- RbInW2O8 in P-3m1, No. 164: r²SCAN electron mass (in the ab plane) 5.0 m_e, electron mass (along c) 9.2 m_e
- Sr5MnS6 in C2/m, No. 12: r²SCAN+rVV10 electron mass (at 4° from c) 0.58 m_e, electron mass (across that direction) 0.51 m_e
- CsTl2BiBr6 in R3: r²SCAN+rVV10 electron mass (in the ab plane) 1.9 m_e, electron mass (along c) 4.3 m_e
- Na2CdZn2O4 in C2/m, No. 12: r²SCAN electron mass (at 7° from the normal to the ab plane) 0.30 m_e, electron mass (at 7° from a) 0.36 m_e, electron mass (along b) 0.37 m_e
- SbOF3 in Immm, No. 71: r²SCAN+rVV10 electron mass (along a) 0.39 m_e, electron mass (along b) 0.49 m_e, electron mass (along c) 0.98 m_e
- Ag3IrO4 in P4122: r²SCAN electron mass (in the ab plane) 11 m_e, electron mass (along c) 1.5 m_e
- AcTeF in P-6m2, No. 187: r²SCAN+rVV10 electron mass (in the ab plane) 0.35 m_e, electron mass (along c) 0.26 m_e
- GdDyZn2As2O2 in P4mm, No. 99: r²SCAN electron mass (in the ab plane) 0.30 m_e, electron mass (along c) 1.2 m_e